{"formula": "Co3Ni3Cu2", "sg": "Pmn2_1", "case": "shear strain of +2.25% between the [010] and [100] directions", "xc": "DFT-r2SCAN", "density of electronic states g(E) within roughly 0.4 eV on either side of the Fermi level [states/eV per atom]": 0.862, "spin polarization ratio near the Fermi energy [%]": -66.79, "maximum spin magnetic moment on a single atom [μB]": 1.911}
{"formula": "NbS", "sg": "I4_1md", "xc": "DFT-PBEsol", "B0 [GPa]": 201}
{"formula": "Rb2CaHgF6", "sg": "Fm-3m", "xc": "DFT-r2SCAN", "remark": "doubtful", "directionally averaged hole effective mass (harmonic mean) [mₑ]": 1.671}
{"formula": "ReFe2Al", "sg": "F-43m", "xc": "DFT-PBEsol", "remark": "without LO-TO splitting", "maximum zone-center phonon frequency (no LO-TO splitting) [cm^-1]": 371}
{"formula": "Au2CuIn4", "sg": "R-3m", "xc": "WC", "remark": "doubtful: it includes the strain energy of another functional's geometry", "ΔEf [eV atom⁻¹]": -0.11}
{"formula": "Au6CuAl2", "sg": "C2/m", "case": "+3.6% biaxial strain in the (001) plane", "xc": "v2-sregTM", "density of electronic states g(E) within roughly 0.2 eV on either side of the Fermi level [states/eV per atom]": 0.305}
{"formula": "C18H10Cl2Sb2O4", "sg": "P2_1/c", "xc": "optB86b-vdW", "remark": "doubtful: it includes the strain energy of another functional's geometry", "ΔEf [eV atom⁻¹]": -0.11}
{"formula": "InAl2P3", "sg": "Imm2", "case": "at the lattice parameters of InAl2As3", "xc": "WC", "calculated minimum direct band gap [eV]": 1.320}
{"formula": "K2Au2ZrTe4", "sg": "C222", "case": "C222 ordering, 100% unlike pairs", "xc": "HLE16", "calculated band gap [eV]": 1.44}
{"formula": "UPt4B", "sg": "P6/mmm", "case": "+0.5% biaxial strain in the (11-20) plane", "xc": "DFT-r2SCAN", "remark": "doubtful", "mean in-plane stress (negative in compression) [GPa]": 1.278}
{"formula": "Y5Mo2O12", "sg": "C2/m", "xc": "rMS-RPBEl", "maximum spin magnetic moment on a single atom [μB]": 0.330}
{"formula": "Sr4Sb2O", "sg": "I4mm", "xc": "vdW-DF2", "ΔEf [eV atom⁻¹]": -1.74}